According to OFR2, the point defect W$_{\mathrm{V}}^{×}$ (site 2 of 6) in V$_{14}$WMo (No. 65) (32-atom cell, from the pure elements) (remark: doubtful: it includes the strain energy of another functional's geometry) has a formation enthalpy of -0.15 eV.
At the LDA level, a neutral Sn vacancy in Sn2Ge3Si3 (Amm2) (32-atom cell, from the pure elements) (remark: doubtful: it includes the strain energy of another functional's geometry) shows a formation enthalpy of 2.08 eV.
According to LDA, the point defect Sc$_{\mathrm{Pt}}^{×}$ (5-fold site) in Sc$_2$Pt$_3$CuSi$_4$ (No. 115) (40-atom cell, from the pure elements) (remark: doubtful: it includes the strain energy of another functional's geometry) has a formation enthalpy of 2.59 eV.
At the r2SCAN+rVV10 level, a neutral Ge-on-Te antisite (site 3 of 4) in SnGe3Te4 (Pm) (32-atom cell, from the pure elements) shows a formation enthalpy of 1.58 eV.
At the r²SCAN level, the point defect P$_{\mathrm{i}}^{×}$ in Ga$_6$NP$_3$As$_2$ (No. 6) (24-atom cell, from the pure elements) shows a formation enthalpy of 1.41 eV.
According to HSE06, the point defect V$_{\mathrm{Mg}}^{×}$ in CsMg$_2$Zn$_2$As$_3$ (No. 47) (32-atom cell, from the pure elements) (remark: doubtful: it includes the strain energy of another functional's geometry) has a formation enthalpy of 3.34 eV.
At the PBEsol level, the point defect Cd$_{\mathrm{i}}^{×}$ in Cd$_8$S$_7$Se (No. 160) (48-atom cell, from the pure elements) shows a formation enthalpy of 2.26 eV.
According to r²SCAN, the point defect V$_{\mathrm{Pt}}^{×}$ (site 1 of 4) in Mg$_2$Pt$_9$Ga (No. 123) (24-atom cell, from the pure elements) has a formation enthalpy of 1.22 eV.
At the HSE06 level, the point defect V$_{\mathrm{In}}^{×}$ (site 3 of 5) in Ba$_2$In$_7$Al (No. 115) (30-atom cell, from the pure elements) (remark: doubtful: it includes the strain energy of another functional's geometry) shows a formation enthalpy of 0.70 eV.
At the PBEsol level, the point defect V$_{\mathrm{Mg}}^{×}$ (next to 4 In and 6 Mg) in Mg$_7$In$_2$Ga (No. 156) (70-atom cell, from the pure elements) (remark: doubtful) shows a formation enthalpy of 0.55 eV.
At the r2SCAN+D3(BJ)+SOC level, the point defect V$_{\mathrm{Zn}}^{×}$ (next to 4 Rh and 8 Zn) in RhCu$_2$Zn$_5$ (No. 12) (32-atom cell, from the pure elements) (remark: doubtful: it includes the strain energy of another functional's geometry) shows a formation enthalpy of 1.10 eV.
According to HSE06, the point defect H$_{\mathrm{i}}^{×}$ in Ga$_2$Al$_5$P$_4$As$_3$ (No. 1) (28-atom cell, from the pure elements) (remark: doubtful: it includes the strain energy of another functional's geometry) has a formation enthalpy of 2.19 eV.